[YF₄(OH)(H₂O)₂]2− in water (pentagonal-bipyramidal environment, total spin 0) was studied in B3LYP-D4/C-PCM with no outer waters, where its maximum harmonic vibrational wavenumber equals 3826 cm⁻¹. Within B3LYP-D4/C-PCM with no outer waters, the neutral complex [TaO(C₂HO₄)(C₂O₄)(H₂O)₂] in water (pentagonal bipyramidal, singlet, ligand bound by 4 carboxyl O, protonated at carboxyl O; ligand, in any protonation state: oxalate) is found to have a maximum harmonic vibrational wavenumber of 3817 cm⁻¹. Within B3LYP-D4/C-PCM with no outer waters, aqueous [Sn(NH3)(OH)4(H2O)] (distorted octahedral, singlet) is found to have a maximum harmonic vibrational wavenumber of 3813 cm⁻¹. Within B3LYP-D4/C-PCM with no outer waters, aqueous [Cu(CH3S)(H2O)4]⁺ (square pyramidal, doublet, ligand bound by 1 thiol S; ligand, in any protonation state: methanethiolate) is found to have a maximum harmonic vibrational wavenumber of 3839 cm⁻¹. Within B3LYP-D4/C-PCM with no outer waters, aqueous [CoCl4(H2O)2]⁻ (octahedral, singlet) (remark: a closed shell was kept, though an open one is lower; a structure keeps a stray imaginary mode) is found to have a maximum harmonic vibrational wavenumber of 3776 cm⁻¹. Within B3LYP-D4/C-PCM with no outer waters, the neutral complex [Cu(C₃H₃O₄)(H₂O)₂] in water (distorted T-shaped, singlet, ligand bound by 1 carboxyl O, protonated at carboxyl O; ligand, in any protonation state: malonate) is found to have a maximum harmonic vibrational wavenumber of 3817 cm⁻¹. [Ba(H₂O)₉]2+ in water (capped square antiprismatic, singlet) was studied in B3LYP-D4/C-PCM with no outer waters, where its maximum harmonic vibrational wavenumber equals 3850 cm⁻¹. Within B3LYP-D4/C-PCM with no outer waters, aqueous-phase C₂H₃O₂S⁻ (singlet, protonated at thiol S; ligand, in any protonation state: thioglycolate) is found to have a maximum harmonic vibrational wavenumber of 3130 cm⁻¹. Within B3LYP-D4/C-PCM with no outer waters, aqueous-phase [Cu(S₂O₃)(H₂O)₃]− (roughly seesaw, singlet, ligand bound by 1 S; ligand, in any protonation state: thiosulfate) is found to have a maximum harmonic vibrational wavenumber of 3827 cm⁻¹. [SbCl₅]2− in water (square pyramidal, singlet) was studied in B3LYP-D4/C-PCM with no outer waters, where its maximum harmonic vibrational wavenumber equals 284 cm⁻¹. Within B3LYP-D4/C-PCM with no outer waters, [Zn(C₃H₄N₂)(OH)(H₂O)₃]⁺ in aqueous solution (trigonal bipyramidal, singlet, ligand bound by 1 ring N, protonated at ring N; ligand, in any protonation state: pyrazole) is found to have a maximum harmonic vibrational wavenumber of 3835 cm⁻¹. Cr(NH₂OH)(H₂O)₅³⁺ (aq) (octahedral, quartet, ligand bound by 1 O on N, protonated at amine N; ligand, in any protonation state: hydroxylamine) was studied in B3LYP-D4/C-PCM with no outer waters, where its maximum harmonic vibrational wavenumber equals 3794 cm⁻¹. Within B3LYP-D4/C-PCM with no outer waters, [Ti(SO₄)(H₂O)₅]2+ in water (pentagonal bipyramidal, singlet, ligand bound by 2 sulfuryl O; ligand, in any protonation state: sulfate) is found to have a maximum harmonic vibrational wavenumber of 3798 cm⁻¹. aqueous [WO2F3(H2O)]⁻ (distorted octahedral, singlet) was studied in B3LYP-D4/C-PCM with no outer waters, where its maximum harmonic vibrational wavenumber equals 3828 cm⁻¹. aqueous [Ca(C6H5O7)(H2O)5]⁻ (dodecahedral, singlet, ligand bound by 1 alcohol OH and 2 carboxyl O, protonated at coordinated alcohol O; ligand, in any protonation state: citrate) was studied in B3LYP-D4/C-PCM with no outer waters, where its maximum harmonic vibrational wavenumber equals 3850 cm⁻¹. Within B3LYP-D4/C-PCM with no outer waters, the neutral complex [CrF₅(OH)] in water (octahedral coordination, spin singlet) is found to have a maximum harmonic vibrational wavenumber of 3522 cm⁻¹. [La(HO₂)(OH)(H₂O)₆]⁺ in aqueous solution (distorted capped square antiprismatic, singlet, ligand bound by 1 O and 1 OH, protonated at coordinated O; ligand, in any protonation state: peroxide) was studied in B3LYP-D4/C-PCM with no outer waters, where its maximum harmonic vibrational wavenumber equals 3841 cm⁻¹. Within B3LYP-D4/C-PCM with no outer waters, [PO₃(OH)]2− in water (singlet with a tetrahedral ligand arrangement) is found to have a maximum harmonic vibrational wavenumber of 3783 cm⁻¹. [Cu(HSO₄)(H₂O)₅]⁺ in aqueous solution (octahedral, doublet, ligand bound by 1 sulfuryl O, protonated at sulfuryl O; ligand, in any protonation state: sulfate) was studied in B3LYP-D4/C-PCM with no outer waters, where its maximum harmonic vibrational wavenumber equals 3838 cm⁻¹. aqueous [Ti(C2H4NO2)2(OH)2] (distorted octahedral, singlet, ligand bound by 2 amine N and 2 carboxyl O; ligand, in any protonation state: glycinate) was studied in B3LYP-D4/C-PCM with no outer waters, where its maximum harmonic vibrational wavenumber equals 3813 cm⁻¹. Within B3LYP-D4/C-PCM with no outer waters, [CuI(H₂O)₄]⁺ in aqueous solution (square pyramidal, doublet) is found to have a maximum harmonic vibrational wavenumber of 3832 cm⁻¹. the neutral complex [Ge(C₂H₂O₃)(OH)₂(H₂O)] in water (trigonal bipyramidal, singlet, ligand bound by 1 alcohol O and 1 carboxyl O; ligand, in any protonation state: glycolate) was studied in B3LYP-D4/C-PCM with no outer waters, where its maximum harmonic vibrational wavenumber equals 3789 cm⁻¹. [Ga(OH)₂(H₂O)₄]⁺ in aqueous solution (octahedral coordination, spin singlet) was studied in B3LYP-D4/C-PCM with no outer waters, where its maximum harmonic vibrational wavenumber equals 3819 cm⁻¹. Within B3LYP-D4/C-PCM with no outer waters, C₂H₇NO in an aqueous medium (singlet, protonated at alcohol O; ligand, in any protonation state: ethanolamine) is found to have a maximum harmonic vibrational wavenumber of 3777 cm⁻¹.